First-principles data

| compound | symmetry | case | functional | remark | result |
|---|---|---|---|---|---|
| adsorbed TiCl3 on Al-terminated Al3Ti(110) | - | - | RPBE//rev-vdW-DF2 | the same calculation in rev-vdW-DF2 missed its lab check on binding energies | harmonic free energy of adsorption at 10 Pa (200 °C) -0.16 eV; harmonic free energy of adsorption at 10 Pa (300 °C) 0.11 eV; harmonic free energy of adsorption at 10 Pa (400 °C) 0.38 eV |
| Rb–Mo pair (neutral atoms, isolated) | - | lowest-energy state found, separate α and β spatial orbitals | scalar-relativistic MP2 | unlike r2SCAN's | net number of unpaired spins (1.2 Å apart) 1 |
| isolated slab with 8 metal-atom layers built from bulk P21/c HfO2 in the (011) orientation | - | +3% in-plane biaxial strain, unpassivated | r2SCAN on r2SCAN+rVV10 geometries | not checked against measurements | surface energy (mean of both faces, relative to the equally strained crystal) 1.61 J/m²; energy relative to the bulk monoclinic (P21/c) phase without strain 546.7 meV per cation; energy of the equally strained crystal that it was cut from relative to the bulk monoclinic (P21/c) phase without strain 48.9 meV per cation; magnitude of the difference between its faces' vacuum levels 0.00 eV |
| pristine α-Al2O3(0001) | - | C atom (bonded to 3 H and C; 2.9 Å above the adsorbate-free surface's top heavy atom) of intact adsorbed AlEt3, adsorbed at a surface density of 0.73 × 10¹⁴ per cm² | HSE06 ΔSCF on r2SCAN+rVV10 geometries | not checked against measurements; at best metastable, as a reacted form is lower | core-level C 1s binding-energy shift (relative to C bonded to 3 H and C in gaseous AlEt3) -0.65 eV |
| the reaction MoO2I2* → MoO2I* + I* on Mo(110) precovered with 10.7 O per nm² | - | 1.12 nm² cell | RPBE//rev-vdW-DF2 | the layer rearranges into a higher form than its reference, and a lower one may exist; the layer has a lower arrangement that the search missed; the barrier may be far too high, as the path may not begin at the reactant's lowest pose; no saddle was found on the path | energy of the proposed path's top above the separately adsorbed products 0.92 eV |
| gaseous Ta4Cl16F4 | - | from the crystal with space group I-4, 1 formula unit per primitive cell | rev-vdW-DF2 | - | dipole moment 0.03 D; lowest harmonic wavenumber 14 cm-1; mean Ta-Cl bond length 2.292 Å; mean Ta-F bond length 2.092 Å |
| TiAl (titanium aluminide) | P4/mmm, No. 123 | freestanding (111) thin film (t = 0.46 nm), 2-atomic-layer film at 300 K, current flow parallel to [11-2], indexed in the four-atom cell setting | RPBE on rescaled r2SCAN geometries | not checked against measurements; a lower magnetic state may have been missed | ballistic conductance per width (Fermi level shifted by -0.2 eV) 3.26 G₀/nm; ballistic conductance per width (Fermi level shifted by -0.1 eV) 3.83 G₀/nm; ballistic conductance per width (Fermi level shifted by +0.1 eV) 4.27 G₀/nm; ballistic conductance per width (Fermi level shifted by +0.2 eV) 4.38 G₀/nm |
| NH2 on the Si-terminated (021) facet of TiSi2 in the C49 structure (axis convention a < c < b) | - | - | r2SCAN+rVV10//rev-vdW-DF2 | the same calculation in rev-vdW-DF2 missed its lab check | formation energy (against NH3(g) and H2(g)) -1.52 eV |
| 4-layer WSe2 with AbA BcB CaC BcB stacking | - | site order: bottom to top, uppercase = anion | r2SCAN+rVV10 | not checked against measurements | valence band maximum relative to the vacuum above (at Γ) -5.067 eV; share of the valence band maximum on layer 1 from the bottom 6 %; share of the valence band maximum on layer 2 from the bottom 34 %; share of the valence band maximum on layer 3 from the bottom 48 %; share of the valence band maximum on layer 4 from the bottom 12 %; conduction band minimum relative to the vacuum above (at 0.53 of the way from Γ to K) -3.778 eV |
| the aqueous cleavage of the Si-F bond of Si(OH)3-F by NH3 | - | 3 further explicit waters, etchant at 1 mol/L, associative path | PBE0-D3(BJ)/SMD//B3LYP-D4 | this method missed its lab check; the change with temperature is unreliable | log10 of the Eyring rate per bond in s⁻¹ (80 °C, 1 mol/L of etchant) 0.9 |
| amorphous In-Ga-Zn-O (In:Ga:Zn = 2:1:2) | - | In atom (bonded to 6 O; 3.82 Å from the defect) at interstitial H (charge -1; as H on metal; nearest metals Zn at 1.8 Å, In at 1.8 Å, Zn at 3.0 Å, Ga at 3.0 Å and In at 3.0 Å) | HSE06 on r2SCAN geometries | such values missed their lab check, which had only other elements; a learned potential made the glass; usually not the lowest form at this charge; includes a lasting rearrangement of the glass | quadrupole coupling C_Q of ¹¹⁵In 196 MHz |
| amorphous In-Ga-Zn-O (In:Ga:Zn = 1:3:6) | - | O atom (bonded to 1 In, 1 Ga and 2 Zn at 1.89 to 2.48 Å), sample 4, generated by quenching, no defect introduced | LAK on r2SCAN geometries | such values missed their lab check; a learned potential made the glass; the sign means little, as η is near 1 | quadrupole coupling C_Q of ¹⁷O -4.03 MHz |